compound  space group  functional  formation energy [eV/atom]
Hf5Sc2N3  R-3m  PBEsol  -1.19
Y4IrTe3  Cmmm  PBEsol  -1.22